Au<sub>8</sub>Al (#12) by PBEsol -> optical extinction coefficient at a wavelength of 193 nm 1.516
Y<sub>3</sub>Sb<sub>2</sub>Te (#164) by OFR2 -> atomic volume 29 Å³/atom
YAg<sub>3</sub>Al<sub>2</sub> (#65) by PET-OMat-S (machine-learned potential) -> Voigt–Reuss–Hill shear modulus 43.35 GPa, modulus of elasticity (Hill average) 111.7 GPa, Voigt-Reuss-Hill Poisson ratio ν<sub>VRH</sub> 0.288, polycrystalline longitudinal sound velocity 4.674 km s⁻¹, polycrystalline transverse sound velocity 2.548 km s⁻¹, Debye temperature Θ<sub>D</sub> from the average sound velocity 315.2 K
Mo<sub>2</sub>CdC (#160) by GAM -> atomic volume 14 Å³/atom
LuAsSb (P4/nmm) by HSE06 -> formation energy from the elements -0.7 eV per atom
LaYSi<sub>2</sub>O<sub>7</sub> (#15), C2 ordering, 33% unlike pairs by MGGAC -> electron band mass 0.62 m_0
Zr<sub>4</sub>CoRh<sub>5</sub>Sn<sub>4</sub> (#6) by HSE06 -> spin polarisation of the electronic states near the Fermi level 64.71 %, largest on-site spin moment 1.619 Bohr magnetons
Rb<sub>2</sub>PdSSe (#12), C2/m ordering, 50% unlike pairs by r2SCAN (remark: doubtful) -> hole effective mass m<sub>h</sub>* harmonically averaged over directions 1.229 m_0